DFT results

| Compound | Symmetry | System | Functional | Remark | Bulk elastic modulus [GPa] |
|---|---|---|---|---|---|
| tetragonal Ba2Fe2OSe2H2 | No. 139 | - | r²SCAN | - | 60 |
| rhombohedral TlSbF6 | No. 148 | - | PET-MAD-S 1.6 (machine-learned potential) | - | 19 |
| Sr2CoGe | R3m | - | HSE06 | doubtful: differences from other cells or methods may come from unequal k-meshes, smearings or other settings | 24 |
| tetragonal AgNaZnSiTe4 | No. 82 | - | PET-MAD-S 1.6 (machine-learned potential) | - | 37 |
| monoclinic nickel aluminum sulfide (NiAl2S4) | No. 12 | - | PBEsol | - | 91 |
| ScAl3N4 | P-43m | - | PET-MAD-S 1.6 (machine-learned potential) | - | 181 |
| trigonal Hf2Ni4ZnGa intermetallic | No. 164 | - | PET-OMat-S (machine-learned potential) | - | 158 |
| orthorhombic SnGaBO4 | No. 62 | - | MACE-MPA-0 (machine-learned potential) | - | 71 |
| rhombohedral cesium bismuth sulfide (CsBiS2) | No. 160 | - | PET-MAD-S 1.6 (machine-learned potential) | - | 38 |
| tetragonal lanthanum lutetium phosphide (LaLuP2) | No. 123 | - | PBEsol | - | 83 |
| monoclinic RhAu5 intermetallic | No. 12 | - | PET-OMat-S (machine-learned potential) | - | 146 |
| hexagonal Zr4GeCdC2 | No. 187 | - | PET-MAD-S 1.6 (machine-learned potential) | - | 118 |
| Cs2CeCl6 | Fm-3m | - | PBEsol+U | doubtful: the differences between the cells may be largely numerical noise or rounding | 10 |
| rhombohedral ordered GaP0.8Sb0.2 | No. 160 | - | PET-OMat-S (machine-learned potential) | - | 65 |
| Cd2Si | Fm-3m | - | PET-OMAD-S (machine-learned potential) | - | 64 |
| Zr2NbRh2 | Immm | - | HSE06 | - | 173 |
| orthorhombic Hf4C3O | No. 65 | - | MACE-MPA-0 (machine-learned potential) | - | 266 |
| Ti3W3Al2C4 | P3m1 | - | MACE-MPA-0 (machine-learned potential) | - | 258 |
| tetragonal Ag6ZnGa intermetallic | No. 123 | - | r²SCAN | - | 102 |
| orthorhombic aluminum sulfide (AlS) | No. 58 | - | PBEsol | - | 30 |
| FeGe2C6P6 | P-3 | on the lattice of FePb2C6P6 | r2SCAN+rVV10 | - | 2 |
| tetragonal ordered MgS0.25Se0.5Te0.25 | No. 121 | - | PBEsol | - | 47 |
| Co2Pt7 | Fmmm | - | EAM (force field) | - | 279 |
| tetragonal Sc3Ag2In intermetallic | No. 123 | - | PET-OMat-S (machine-learned potential) | - | 74 |
| Sr4PdAu3 | Pmm2 | - | MACE-MPA-0 (machine-learned potential) | - | 36 |
| rhombohedral ordered GaTe0.5Se0.25S0.25 | No. 160 | - | r2SCAN+D3(BJ) | - | 29 |
| double perovskite Cs2NaScCl6 | Fm-3m | - | PBEsol | - | 22 |
| monoclinic ordered HgAl1.5Ga0.5Te4 | No. 5 | - | PET-OMAD-S (machine-learned potential) | - | 29 |
| orthorhombic Rh3Co5 intermetallic | No. 25 | - | MACE-MPA-0 (machine-learned potential) | - | 214 |
| tetragonal MnAu4Mg3 intermetallic | No. 139 | - | MACE-MPA-0 (machine-learned potential) | - | 85 |
| orthorhombic platinum lead silicide (Pt10PbSi) | No. 47 | - | r²SCAN | - | 228 |
| rhombohedral ordered Mg0.5Cd0.5MnTe2 | No. 160 | - | MACE-MPA-0 (machine-learned potential) | not the ground state | 39 |